Computed values

NiV2O6 (C2/c) | r²SCAN+U | Ni RMS displacement per axis at 298 K: 0.085 angstrom | V RMS displacement per axis at 298 K: 0.089 angstrom | O RMS displacement per axis at 298 K: 0.118 angstrom
C2FKO4Sn (P2_1/c, monoclinic) | r²SCAN+rVV10 | K RMS displacement per axis at 298 K: 0.147 angstrom | Sn RMS displacement per axis at 298 K: 0.136 angstrom | C RMS displacement per axis at 298 K: 0.128 angstrom | O RMS displacement per axis at 298 K: 0.155 angstrom | F RMS displacement per axis at 298 K: 0.160 angstrom